Simulation summary

With DFT (PBE), we obtain for Al4YLa3O12 (#229) a highest Γ-point phonon frequency of the simulation cell of 738.6 cm⁻¹.
With r2SCAN meta-GGA, we obtain for Cd2Mg2S3Te (Pm) a highest Γ-point phonon frequency of the simulation cell of 367.3 cm⁻¹.
With MACE-MPA-0 (machine-learned potential), we obtain for a nanosheet of PtHf4S8Te2 a highest Γ-point phonon frequency of the simulation cell of 326.5 cm⁻¹.
With DFT (PBEsol), we obtain for chalcopyrite MgSiAs2 (I-42d) a highest Γ-point phonon frequency of the simulation cell of 389.2 cm⁻¹.